Calculated properties

With hybrid DFT (HSE06), we obtain for the (010) surface of MgGa2GeO6 (C2/c) (10.4 Å film) a calculated minimum direct band gap of 3.781 eV.
Calculations on the (110) surface of Sc3AgIn2 (P4/mmm) (9.5 Å film) with DFT (r2SCAN) yield a work function of 3.86 eV.
With DFT (r2SCAN), we obtain for TaNb2Si4Ge2 (P1) a density ρ of 7.662 g/cm³, an average nearest-neighbor distance of 2.588 Å, a lattice parameter a of 4.852 Å, a cell length b of 4.852 Å, a lattice parameter c of 6.637 Å and a mean Ge–neighbor distance (10 nearest neighbors) of 2.732 Å.
With DFT (PBEsol), we obtain for the (11-20) surface of Mo4GaGeC2 (P-6m2) (4.6 Å film) a specific surface energy of 2.40 J m-2.
With DFT (r2SCAN), we obtain for a neutral Li interstitial in Ag2CuInS4 (No. 82) (32-atom host supercell) a largest host-atom relaxation distance of 0.186 Å.
Calculations on the (001) surface of Ti2Nb3N5 (C2/m) (19.4 Å film) with DFT (r2SCAN) yield a specific surface energy of 1.89 J m-2.
Calculations on ScRhGe (Pnma) with DFT (PBEsol) yield an E_form of -1.04 eV atom⁻¹.
With r2SCAN+D3(BJ), we obtain for W3S5Te (No. 8) an E_form of -0.81 eV atom⁻¹.
Calculations on CoSnF6 (No. 148) with hybrid DFT (HSE06) (remark: doubtful: it includes the strain energy of another functional's geometry) yield an E_form of -2.59 eV atom⁻¹.
With DFT (r2SCAN), we obtain for LaYCrN4 (No. 11) an atomic volume of 14.5 Å³/atom.
Calculations on Cd substituting for Zn (4-fold site) in Zn2HfO4 (Imma) (1 in 8) with BEEF-vdW (remark: doubtful: it includes the strain energy of another functional's geometry) yield a substitution energy E_sub of 0.70 eV.
With DFT (r2SCAN), we obtain for La2Pt3GaSi4 (No. 115) a lattice parameter a of 4.281 Å and a lattice parameter c of 10.03 Å.
With PET-MAD-S 1.6 (machine-learned potential), we obtain for LaY3Po4 (No. 221) an atomic volume of 32.8 Å³/atom.
Calculations on ScPt2Ag (No. 139) with DFT-LDA yield a density of states within about 0.4 eV of the Fermi energy of 0.360 states/eV per atom.
With r2SCAN+D3(BJ), we obtain for a N-on-S substitution (site 1 of 2) in ordered PtS0.5SeTe0.5 (No. 8) (1 in every 6 substituted) a lattice parameter a of 12.20 Å, a cell length b of 3.744 Å, a lattice parameter c of 12.75 Å, a mean dopant-site bond length (CN = 3) of 2.207 Å and a relative variation of the volume per atom of -1.218 %.
Calculations on a neutral Sc antisite on the In site in MgSc2In (No. 63) (32-atom supercell, referenced to the pure elements) with hybrid DFT (HSE06) (remark: doubtful: it includes the strain energy of another functional's geometry) yield an E_form of 2.05 eV.
With DFT (r2SCAN), we obtain for a Hf3C2O(100) slab (No. 12) (14.6 Å thick) an average nearest-neighbor distance of 2.217 Å, a vertical distance between the film's topmost and bottommost nuclei of 12.86 Å and a shortest nearest-neighbor distance of 2.133 Å.
With DFT (PBEsol), we obtain for SrTe3 (No. 113) a θD^el of 194.3 K.
With DFT-LDA, we obtain for the (100) surface of SrTeO4 (strontium tellurate) (No. 60) (8.4 Å thick) an EA of 5.19 eV.
Calculations on Co substituting for Ni in Sc2Ni (Fd-3m) (1 in 8) with AM05 yield a calculated E_LUMO − E_HOMO of 0.000 eV.
With DFT (PBEsol), we obtain for a Na-on-La substitution in rhombohedral perovskite lanthanum aluminate (1 in every 8 substituted) a substitution energy E_sub of 8.11 eV.
With SevenNet-l3i5 (machine-learned potential), we obtain for a neutral Bi antisite on the Ag site in AgCuIn2Bi2 (No. 22) (36-atom supercell, referenced to the pure elements) an E_form of 0.65 eV.
Calculations on a neutral Ti vacancy in Ba3Ti2SnO9 (Cmm2) (30-atom cell) with DFT (r2SCAN) yield a mean outward relaxation of the nearest neighbours around the defect of 0.187 Å and a largest host-atom relaxation distance of 0.310 Å.
With r2SCAN+rVV10, we obtain for PdS (palladium sulfide) (No. 164) (at a (0001) biaxial strain of +2%) a density of states within about 0.4 eV of the Fermi energy of 0.556 states/eV per atom.